Task: estimate the r²SCAN result for Fe2Ni8Pd in C2/m.
Answer: ΔEf -0.04 eV per atom

Task: estimate the r2SCAN+U result for CdMoO2(PO4) in P2_1/c, No. 14.
Answer: ΔEf -2.14 eV per atom

Task: estimate the r2SCAN+rVV10 result for Cs2PbZn2Te4 in C2/m.
Answer: ΔEf -0.83 eV per atom

Q: What does r²SCAN give for Cu5AuZn4 in P4/mmm, No. 123?
A: The ΔEf is -0.10 eV per atom.

Task: estimate the r²SCAN result for Sm2PdO4 in Cmce, No. 64.
Answer: ΔEf -2.85 eV per atom

Q: What does r²SCAN give for SrMg2Zn in Cmcm, No. 63?
A: The ΔEf is -0.16 eV per atom.

Q: What does r²SCAN give for KLi2PS4 in I-42m, No. 121?
A: The ΔEf is -1.13 eV per atom.

Task: estimate the r2SCAN+U result for Ba2Mn2AlF11 in P3_2, No. 145.
Answer: ΔEf -3.66 eV per atom

Q: What does r²SCAN give for Mg5Cu2Ga5 in C2/m, No. 12?
A: The ΔEf is -0.14 eV per atom.

Q: What does r²SCAN give for HfTaNb3 in Cmcm, No. 63?
A: The ΔEf is 0.06 eV per atom.

Q: What does r²SCAN give for NbPd6Ga in P4/mmm, No. 123?
A: The ΔEf is -0.49 eV per atom.

Q: What does r²SCAN give for Li4Sn3Se8 in R-3m, No. 166?
A: The ΔEf is -0.82 eV per atom.

Task: estimate the r2SCAN+rVV10 result for Sr4GeSe5 in I4, No. 79.
Answer: ΔEf -1.91 eV per atom

Q: What does r²SCAN give for Ba8In2Ge in C2/m, No. 12?
A: The ΔEf is -0.40 eV per atom.

Q: What does r²SCAN give for Zr2Ru3Bi2 in R3m, No. 160?
A: The ΔEf is -0.38 eV per atom.

Q: What does r²SCAN give for CaLaPd10 in Pmmm, No. 47?
A: The ΔEf is -0.48 eV per atom.

Task: estimate the r²SCAN result for YCoRh2B in P4/mmm.
Answer: ΔEf -0.63 eV per atom

Q: What does r2SCAN+rVV10 give for Fr3P in P6_3/mmc, No. 194?
A: The ΔEf is -0.25 eV per atom.

Task: estimate the r²SCAN result for Zr4RhIr2 in R-3m, No. 166.
Answer: ΔEf -0.80 eV per atom

Task: estimate the r2SCAN+rVV10 result for RbHg2I in Cmcm, No. 63.
Answer: ΔEf -0.77 eV per atom

Task: estimate the r²SCAN result for CsAu(NH3) in C2/c, No. 15.
Answer: ΔEf -0.35 eV per atom

Q: What does r²SCAN give for CdBeSe2 in Pmn2_1, No. 31?
A: The ΔEf is -0.80 eV per atom.

Task: estimate the r²SCAN result for NiRu2Ga3 in P4/mmm.
Answer: ΔEf -0.36 eV per atom

Task: estimate the r²SCAN result for LaPdSn3 in Cmmm, No. 65.
Answer: ΔEf -0.70 eV per atom

Q: What does r²SCAN give for CaRh4P2 in P4_2/mnm, No. 136?
A: The ΔEf is -0.87 eV per atom.

Task: estimate the r²SCAN result for Cr2Pd9Sn in P4/mmm, No. 123.
Answer: ΔEf -0.26 eV per atom

Task: estimate the r²SCAN result for TiAgZn in P4/nmm, No. 129.
Answer: ΔEf -0.11 eV per atom

Q: What does r²SCAN give for GdNi2Hg in Pmma, No. 51?
A: The ΔEf is -0.38 eV per atom.

Q: What does r2SCAN+rVV10 give for C30H32N2O2S2Si2 in P-1, No. 2?
A: The ΔEf is -0.05 eV per atom.

Q: What does r2SCAN+U+rVV10 give for AgFeCl3 in C2/m, No. 12?
A: The ΔEf is -0.96 eV per atom.

Q: What does r²SCAN give for filled skutterudite SmFe4P12?
A: The ΔEf is -0.55 eV per atom.

Q: What does r²SCAN give for Li2PuCl6 in P42/mnm?
A: The ΔEf is -2.08 eV per atom.